Calculated properties

[optB88-vdW//r2SCAN+rVV10] (110)-oriented Mo with a (2×1) superstructure of O in threefold hollows (one O per two surface Mo atoms), reaction SiMe3(NMe2) → SiMe3* + NMe2* (SiMe3(NMe2) = (dimethylamino)trimethylsilane), A = 1.12 nm² per cell (remark: r2SCAN+rVV10 missed its lab check on barriers): activation energy from the adsorbed state = 0.59 eV, TS energy relative to separated reactants = -0.31 eV
[RPBE//r2SCAN+rVV10] Si(001)-(2×1) with no spectator adsorbates around the reaction site, reaction H* + Br* → HBr(g) (recombinative desorption) at the two atoms of one dimer (Si-H and Ge-Br), A = 2.36 nm² per surface cell (remark: r2SCAN+rVV10 missed its lab check on barriers; a lower path may exist; no saddle was found): activation energy = 1.84 eV
[r2SCAN on r2SCAN+rVV10 geometries] borosilicate glass (BSG) with 4 B atoms per 15 Si atoms (Si₃₀B₈O₇₂ cell), reaction B-O + HF → B-F + H-O of one molecule with one B-O bond, for the bond with the lowest-energy transition state found (remark: barely checked against measurements; the glass is a bond-switching model; probably about 0.2 eV too low, to judge by coupled cluster on molecules): Ea (from the molecule's lowest state next to the bond) = 0.88 eV
[rev-vdW-DF2//r2SCAN+rVV10] hydroxylated (001) surface of anatase TiO₂, bearing 4.7 terminal OH groups per square nanometre, reaction O-H* + HfCl4 → O-HfCl3* + HCl (first ligand exchange), A = 1.28 nm² per surface cell (remark: r2SCAN+rVV10 missed its lab check on barriers; a lower path may exist): activation barrier relative to the adsorbed state = 0.65 eV, transition state energy with respect to the isolated reactants = -0.47 eV, reverse barrier from the adsorbed products = 0.40 eV, Ea,overall incl. desorption (largest energy increase from any state to a later one) = 0.65 eV
[ωB97M-V//r2SCAN+rVV10] hydroxylated hexagonal La₂O₃(0001) at a coverage of 10.0 OH per nm², reaction O-H* + Hf(NMe2)4 → O-Hf(NMe2)3* + HNMe2 (first ligand exchange), A = 1.20 nm² per surface cell (remark: r2SCAN+rVV10 missed its lab check on barriers): activation barrier relative to the adsorbed state = 0.45 eV, transition state energy with respect to the isolated reactants = -1.70 eV, reverse barrier from the adsorbed products = 0.38 eV, Ea,overall incl. desorption (largest energy increase from any state to a later one) = 0.74 eV
[RPBE//r2SCAN+rVV10] 2×1 reconstruction of the clean Si(001) surface, reaction GeH3Cl(g) → GeH3* + Cl* (dissociative adsorption; the two halves go to facing atoms of two dimer rows) at whichever two nearby dimer atoms give the lowest path (bare Si and bare Si), A = 2.36 nm² per surface cell (remark: r2SCAN+rVV10 missed its lab check on barriers; a state with two lone dangling bonds may have a lower, spin-polarized form; the saddle may be that of another motion): activation barrier relative to the adsorbed state = 0.04 eV, transition state energy with respect to the isolated reactants = 0.08 eV, reverse barrier = 1.61 eV, max(Ej − Ei) over all states i and later states j of the reaction path = 0.08 eV
[r2SCAN+rVV10] stepped (0001̄) surface of 4H-SiC (bilayer step height), all other surface sites capped by H, reaction NH2* → NH* + H* (decomposition of an adsorbed fragment; the group's H moves to a surface Si atom that is two bonds from its site) at two neighbouring atoms of a step's edge (Si-NH2 and bare Si), A = 2.62 nm² per surface cell (remark: this method missed its lab check on barriers): activation energy = 1.74 eV, reverse barrier = 0.81 eV
[ωB97M-V//r2SCAN+rVV10] a-Al₂O₃ slab with 7.2 surface OH per nm², reaction B2H6 → B2H6* (in which its B-H bond parts), A = 1.11 nm² per cell (remark: r2SCAN+rVV10 missed its lab check on barriers; includes a surface proton's move; one patch of a glass that a learned potential made; the slab has a lower form): activation energy from the adsorbed state = 0.54 eV
[r2SCAN+rVV10] a-SiO₂ slab with 4.1 surface OH per nm², reaction OH* + OctSH → C8H17S* + H2O (OctSH = 1-octanethiol), A = 2.90 nm² per cell (remark: this method missed its lab check on barriers; one patch of a glass that a learned potential made; the slab has a lower form): activation energy from the adsorbed state = 1.75 eV, TS energy relative to separated reactants = 0.71 eV
[rev-vdW-DF2//r2SCAN+rVV10] bare TiN(100), reaction Hf(OiPr)4 → C12H27HfO4* + H* (by C-H scission, on the surface's metal atoms; Hf(OiPr)4 = tetraisopropoxohafnium), 1.78 nm² cell (remark: r2SCAN+rVV10 missed its lab check on barriers): activation energy from the adsorbed state = 1.83 eV, TS energy relative to separated reactants = -1.57 eV
[rev-vdW-DF2//r2SCAN+rVV10] bixbyite In₂O₃(111) with a bridging hydroxyl coverage of 3.4 OH/nm², reaction O-H* + GaEt3 → O-GaEt2* + C2H6 (first ligand exchange), A = 1.78 nm² per surface cell (remark: r2SCAN+rVV10 missed its lab check on barriers): activation barrier relative to the adsorbed state = 0.80 eV, transition state energy with respect to the isolated reactants = -0.46 eV, reverse barrier from the adsorbed products = 1.69 eV, Ea,overall incl. desorption (largest energy increase from any state to a later one) = 0.80 eV
[rev-vdW-DF2//r2SCAN+rVV10] Ru (0001), bare, reaction CoCp2 → C10H9Co* + H* (by C-H scission; CoCp2 = bis(cyclopentadienyl)cobalt), A = 1.01 nm² per cell (remark: r2SCAN+rVV10 missed its lab check on barriers): activation energy from the adsorbed state = 0.22 eV, TS energy relative to separated reactants = -1.44 eV